Calculated properties

r2SCAN gives lutetium oxyhydride in Pnma a ΔH$_{f}$ of -2.44 eV atom⁻¹.
r2SCAN gives Ti$_{2}$AgC in P-3m1 a ΔH$_{f}$ of -0.54 eV atom⁻¹.
r2SCAN gives Pt2Ag2B in P4/mbm a ΔH$_{f}$ of -0.19 eV atom⁻¹.
r2SCAN predicts that PtTi$_{9}$O$_{20}$ in P2$_{1}$2$_{1}$2 has a ΔH$_{f}$ of -3.04 eV atom⁻¹.
r²SCAN+rVV10 predicts that Li$_{16}$Zn$_{8}$Al$_{16}$Se$_{37}$S$_{2}$ in P1 has a ΔH$_{f}$ of -1.13 eV atom⁻¹.
r2SCAN predicts that U$_{4}$Hf$_{3}$P$_{8}$ in R-3m has a ΔH$_{f}$ of -1.26 eV atom⁻¹.
r²SCAN+rVV10 predicts that ilmenite-type TlSbO3 in R-3 has a ΔH$_{f}$ of -1.43 eV atom⁻¹.
r²SCAN+rVV10 predicts that olivine-type calcium thiosilicate has a ΔH$_{f}$ of -1.78 eV atom⁻¹.
r2SCAN gives strontium metavanadate in Pbcn a ΔH$_{f}$ of -2.80 eV atom⁻¹.
r2SCAN gives barium indium tantalate in Fm-3m a ΔH$_{f}$ of -2.98 eV atom⁻¹.
r2SCAN gives Ta6Ni16Ge3Si4 in I4/mmm a ΔH$_{f}$ of -0.51 eV atom⁻¹.
MS2 gives Hf$_{2}$Ta$_{4}$Rh$_{5}$Ir$_{2}$Sb$_{7}$ in C2 a ΔH$_{f}$ of -0.61 eV atom⁻¹.
r2SCAN predicts that NiInSb in F-43m has a ΔH$_{f}$ of -0.18 eV atom⁻¹.
r2SCAN predicts that Na2Li2Rh4Pd8Ge3Si3 in C2/m has a ΔH$_{f}$ of -0.53 eV atom⁻¹.
r2SCAN gives YThO$_{3}$I in P4/nmm a ΔH$_{f}$ of -3.59 eV atom⁻¹.
r2SCAN gives ScHf$_{3}$TiMoN$_{6}$ in C2 a ΔH$_{f}$ of -1.74 eV atom⁻¹.
r²SCAN+rVV10 gives tin sesquioxide in Pca2$_{1}$ a ΔH$_{f}$ of -1.72 eV atom⁻¹.
r²SCAN+rVV10 gives Cs$_{4}$PtSn$_{9}$ in I4mm a ΔH$_{f}$ of -0.33 eV atom⁻¹.
r2SCAN gives Ti$_{2}$Ru$_{4}$SnGe in P4/mmm a ΔH$_{f}$ of -0.69 eV atom⁻¹.
r2SCAN predicts that Li$_{3}$YPt$_{2}$In$_{2}$ in R3m has a ΔH$_{f}$ of -0.73 eV atom⁻¹.
r²SCAN+rVV10 predicts that Cd$_{2}$Ga$_{2}$Te$_{5}$ in C2 has a ΔH$_{f}$ of -0.44 eV atom⁻¹.
r²SCAN+D4 predicts that P$_{2}$S$_{7}$ in P-1 has a ΔH$_{f}$ of -0.17 eV atom⁻¹.
r²SCAN+rVV10 gives Pr$_{2}$TeSe$_{2}$ in I-42d a ΔH$_{f}$ of -2.01 eV atom⁻¹.
r2SCAN gives Sc$_{3}$WRe$_{5}$ in R-3m a ΔH$_{f}$ of -0.32 eV atom⁻¹.